DFT results

G₀W₀@r2SCAN (with r2SCAN's spin-orbit coupling added) predicts that BeGa2S4 [I-4] has a calculated lowest direct G₀W₀ quasiparticle gap including SOC of 4.41 eV and a calculated energy of the minimum direct gap above Eg in G₀W₀ with SO coupling of 0.00 eV.

G₀W₀@r2SCAN gives rock-salt MgS [Fm-3m] a calculated lowest direct G₀W₀ quasiparticle gap including SOC of 5.72 eV and a calculated energy of the minimum direct gap above Eg in G₀W₀ with SO coupling of 0.94 eV.

G₀W₀@r2SCAN (with r2SCAN's spin-orbit coupling added) predicts that ZnGa2GeN4 [Pc] has a calculated lowest direct G₀W₀ quasiparticle gap including SOC of 3.25 eV and a calculated energy of the minimum direct gap above Eg in G₀W₀ with SO coupling of 0.00 eV.

G₀W₀@r2SCAN (with r2SCAN's spin-orbit coupling added) predicts that Zn5BeSe4Br4 [Cmm2] has a calculated lowest direct G₀W₀ quasiparticle gap including SOC of 3.92 eV and a calculated energy of the minimum direct gap above Eg in G₀W₀ with SO coupling of 0.00 eV.